Computed values

PbGeSi14 in P-42m, -1% biaxial strain in the (100) plane
functional: PET-MAD-S 1.6 (machine-learned potential)
energy relative to the unstrained structure: 1.720 meV atom⁻¹
avg. in-plane stress (+ = tension): -1.344 GPa

MgZnCd₂O₄ in Cmc2₁, No. 36, -1.2% biaxial strain in the (010) plane
functional: DFT-r2SCAN
energy relative to the unstrained structure: 1.575 meV atom⁻¹
avg. in-plane stress (+ = tension): -1.453 GPa

ordered W₀.₅Mo₀.₅O₃ in Pmma, No. 51, +2% biaxial strain in the (100) plane
functional: PET-OMat-S (machine-learned potential)
energy relative to the unstrained structure: 13.19 meV atom⁻¹
avg. in-plane stress (+ = tension): 6.892 GPa

In₄Ga₂P₃As₃ in Cm, No. 8, +3% biaxial strain in the (001) plane, other dimensions held
functional: DFT (LDA)
energy relative to the unstrained structure: 20.77 meV atom⁻¹
avg. in-plane stress (+ = tension): 4.325 GPa